{"compound": "dinickel germanide", "space_group": "P6_3/mmc, no. 194", "method": "r2SCAN, from the Fermi surface", "average Drude plasma frequency [eV]": 5.26}
{"compound": "Ti2GeN", "space_group": "P6_3/mmc, no. 194", "method": "r2SCAN, from the Fermi surface", "average Drude plasma frequency [eV]": 5.18}
{"compound": "Pd2InSe3", "space_group": "P-3m1, no. 164", "method": "r2SCAN, from the Fermi surface", "average Drude plasma frequency [eV]": 3.02}
{"compound": "Ti3C2N", "space_group": "P-3m1, no. 164", "method": "r2SCAN, from the Fermi surface", "average Drude plasma frequency [eV]": 5.04}
{"compound": "ScFeGe", "space_group": "P-62m, no. 189", "method": "r2SCAN, from the Fermi surface", "average Drude plasma frequency [eV]": 0.603}
{"compound": "tetragonal molybdenum monoboride", "method": "r2SCAN, from the Fermi surface", "average Drude plasma frequency [eV]": 5.56}
{"compound": "NbTe3", "space_group": "P2_1/m, no. 11", "method": "r2SCAN, from the Fermi surface", "average Drude plasma frequency [eV]": 3.90}
{"compound": "BaRh", "space_group": "Cmcm, no. 63", "method": "r2SCAN+rVV10, from the Fermi surface", "average Drude plasma frequency [eV]": 3.11}
{"compound": "NbMo4", "space_group": "C2/m, no. 12", "method": "r2SCAN, from the Fermi surface", "average Drude plasma frequency [eV]": 7.67}
{"compound": "HgGeS", "space_group": "Pmmn, no. 59", "method": "r2SCAN+rVV10, from the Fermi surface", "average Drude plasma frequency [eV]": 1.14}
{"compound": "Li4Nb3TeO12", "space_group": "P1", "method": "r2SCAN, from the Fermi surface", "average Drude plasma frequency [eV]": 1.73}
{"compound": "B20 PdAl", "method": "r2SCAN, from the Fermi surface", "average Drude plasma frequency [eV]": 4.18}
{"compound": "dihafnium selenide", "space_group": "P6_3/mmc, no. 194", "method": "r2SCAN, from the Fermi surface", "average Drude plasma frequency [eV]": 2.24}
{"compound": "CdBi2", "space_group": "Pnnm, no. 58", "method": "r2SCAN+rVV10, from the Fermi surface", "average Drude plasma frequency [eV]": 5.91}
{"compound": "BiSn3Te4", "space_group": "R-3m, no. 166", "method": "r2SCAN+rVV10, from the Fermi surface", "average Drude plasma frequency [eV]": 4.56}
{"compound": "Mn3Co4Si", "space_group": "I4/mmm", "method": "r2SCAN, from the Fermi surface", "average Drude plasma frequency [eV]": 2.83}